Calculated properties

Crystal, System, Functional, Remark, Result
Ru(tmm)(CO)2 adsorbed on Ru(10-15), tmm: trimethylenemethane, optB88-vdW//rev-vdW-DF2, the same calculation in rev-vdW-DF2 missed its lab check, "ΔEf [Ru(s), CH4(g), H2O(g), H2(g) reference] 3.84 eV"
CH adsorbed on Rh(211), -, RPBE//rev-vdW-DF2, the same calculation in rev-vdW-DF2 missed its lab check, reaction energy of formation from gaseous CH4 and gaseous H2 1.03 eV
MoI2 adsorbed on Mo(110) precovered with 6.2 O per nm², 1.12 nm² cell, optB88-vdW//rev-vdW-DF2, "the same calculation in rev-vdW-DF2 missed its lab check on clean surfaces; the layer rearranges into a higher form than its reference, and a lower one may exist", "formation energy with Mo(s), HI(g) and H2(g) as reference states -2.80 eV"
"O at an interstitial site in low-density amorphous InGaZnO4, ρ = 5.24 g cm⁻³", "at a site where it rests at charge 0 as a peroxide ion, with O bonded to Ga at 1.93 Å, In at 2.14 Å, and O bonded to In at 2.24 Å, Zn at 2.31 Å, In at 2.31 Å, Fermi level at the conduction band minimum, against ½O2", DD-PBE0, "a learned potential made the glass; not checked against measurements, and a related check on crystals missed; one site in one model", "defect formation energy, q = 0 0.98 eV; defect formation energy, q = -2 -1.54 eV"